First-principles data

When Li3Ag2AuAt6 [P31m] is calculated with LDA (remark: doubtful: it includes the strain energy of another functional's geometry), the mixing energy relative to LiAgAt$_{2}$ and LiAuAt$_{2}$ in the P3m1 structure is 2.251 meV/atom.